## zirconium trisulphide(130) in Cmcm, #63, S termination above S and ZrS
r2SCAN+rVV10 results
outward relaxation of surface S atoms relative to the slab center: 0.03 Å

## Zr2Ag(101) in I4/mmm, #139, a half-occupied layer of Ag termination above Zr
DFT-r2SCAN results
outward relaxation of surface Ag atoms relative to the slab center: -0.08 Å

## BaPt4Si4(100) in I4/m, #87, a half-occupied layer of Ba termination above 2 Si
DFT-r2SCAN results
outward relaxation of surface Ba atoms relative to the slab center: -0.08 Å

## WRu3(100) in Pmmn, #59, WRu3 termination above WRu3
DFT-r2SCAN results
outward relaxation of surface W atoms relative to the slab center: -0.14 Å
outward relaxation of surface Ru atoms relative to the slab center: -0.06 Å

## hafnium zirconate(100) in P4/nbm, #125, 2 O termination above HfZr
DFT-r2SCAN results
outward relaxation of surface O atoms relative to the slab center: -0.11 Å

## CaVO2(21-34) in R-3m, #166, CaVO2 termination above CaVO2
r2SCAN+U results
outward relaxation of surface O atoms relative to the slab center: -0.10 Å
outward relaxation of surface Ca atoms relative to the slab center: 0.05 Å
outward relaxation of surface V atoms relative to the slab center: -0.23 Å

## CaHg2(0001) in P6/mmm, #191, a half-occupied layer of Hg termination above Ca
DFT-r2SCAN results
outward relaxation of surface Hg atoms relative to the slab center: -0.30 Å

## Y4RhIr2 in R-3m, (10-11) surface, ending in Y over Ir, Y and Rh
DFT-r2SCAN results
outward relaxation of surface Y atoms relative to the slab center: -0.05 Å

## SrMgAsF(102) in P4/nmm, #129, MgF termination above As
DFT-r2SCAN results
outward relaxation of surface Mg atoms relative to the slab center: 0.03 Å
outward relaxation of surface F atoms relative to the slab center: -0.12 Å

## GdAu2Si2 in I4/mmm, (101) surface, ending in half a plane of Gd over Au
DFT-r2SCAN results
outward relaxation of surface Gd atoms relative to the slab center: -0.35 Å

## Sr2V3O8(31-1) in C2/m, #12, O termination above O and V
r2SCAN+U results
outward relaxation of surface O atoms relative to the slab center: 0.06 Å

## ZrCuSn2(101) in P4/nmm, #129, Sn termination above CuSn
DFT-r2SCAN results
outward relaxation of surface Sn atoms relative to the slab center: -0.19 Å

## CaPd5P2 in Immm, (001) surface, ending in half a plane of CaPd over 2 Pd
DFT-r2SCAN results
outward relaxation of surface Ca atoms relative to the slab center: -0.39 Å
outward relaxation of surface Pd atoms relative to the slab center: -0.09 Å

## AgAsS(101) in Pnma, #62, S termination above Ag
DFT-r2SCAN results
outward relaxation of surface S atoms relative to the slab center: 0.19 Å

## Ba6ZnAl in I4/mmm, (101) surface, ending in half a plane of Zn over Ba
DFT-r2SCAN results
outward relaxation of surface Zn atoms relative to the slab center: -0.56 Å

## LaRhPd in Imma, (001) surface, ending in half a plane of Rh over La
DFT-r2SCAN results
outward relaxation of surface Rh atoms relative to the slab center: -0.24 Å

## La5Ir2(001) in C2/c, #15, LaIr termination above La
DFT-r2SCAN results
outward relaxation of surface La atoms relative to the slab center: -0.07 Å
outward relaxation of surface Ir atoms relative to the slab center: -0.40 Å

## La2Ni5C3 in P4/mbm, (001) surface, ending in half a plane of La2Ni over Ni4C3
DFT-r2SCAN results
outward relaxation of surface La atoms relative to the slab center: -0.16 Å
outward relaxation of surface Ni atoms relative to the slab center: -0.35 Å

## Na2Cu2Si4O11(010) in P-1, #2, Na termination above O and Si
DFT-r2SCAN results
outward relaxation of surface Na atoms relative to the slab center: 0.01 Å

## luzonite Ga3AlAs4 in P-43m, (100) surface, ending in half a plane of Ga over 2 As
DFT-r2SCAN results
outward relaxation of surface Ga atoms relative to the slab center: -1.17 Å

## chloropyromorphite (lead chloride phosphate), (10-12)-oriented surface, O (out of Pb2O) termination above O (out of Pb2O2), O, a half-occupied layer of Pb2P2O2, Pb2O (out of Pb2O2), 2 Pb (out of Pb2O) and O
DFT-r2SCAN results
outward relaxation of surface O atoms relative to the slab center: -0.12 Å

## MgTi2O4 in I41/a, (110) surface, ending in half a plane of Mg over O
r2SCAN+U results
outward relaxation of surface Mg atoms relative to the slab center: -0.02 Å

## Ta5Sb4 in I4/m, (110) surface, ending in Sb over Ta
DFT-r2SCAN results
outward relaxation of surface Sb atoms relative to the slab center: 0.05 Å

## tau-Nb2Co21B6(100), a half-occupied layer of Nb termination above B
DFT-r2SCAN results
outward relaxation of surface Nb atoms relative to the slab center: -0.28 Å

## hcp Mg in P63/mmc, (0001) surface, ending in Mg over Mg
DFT-r2SCAN results
outward relaxation of surface Mg atoms relative to the slab center: 0.01 Å

## Sc4TeS2(100) in Cmcm, #63, Sc4TeS2 termination above Sc4TeS2
DFT-r2SCAN results
outward relaxation of surface Te atoms relative to the slab center: 0.20 Å
outward relaxation of surface S atoms relative to the slab center: 0.04 Å

## La3BiO3 in C2/m, (100) surface, ending in O over La2Bi
DFT-r2SCAN results
outward relaxation of surface O atoms relative to the slab center: -0.17 Å

## Sr2Bi in I4/mmm, (103) surface, ending in half a plane of Sr over Sr and Bi
r2SCAN+rVV10 results
outward relaxation of surface Sr atoms relative to the slab center: 0.52 Å

## orthorhombic silver indium disulfide(010), AgInS2 termination above AgInS2
DFT-r2SCAN results
outward relaxation of surface In atoms relative to the slab center: -0.49 Å
outward relaxation of surface Ag atoms relative to the slab center: -0.63 Å

## CeMg2Ni9(0001) in R-3m, #166, a half-occupied layer of Ni termination above Mg
DFT-r2SCAN results
outward relaxation of surface Ni atoms relative to the slab center: -0.07 Å

## Cu5V2O10 in P21/c, (10-1) surface, ending in O over O, O, Cu, CuO and O
DFT-r2SCAN results
outward relaxation of surface O atoms relative to the slab center: -0.04 Å

## Sr3CaIrO6(11-20) in R-3c, #167, 2 Sr termination above 2 O
DFT-r2SCAN results
outward relaxation of surface Sr atoms relative to the slab center: -0.24 Å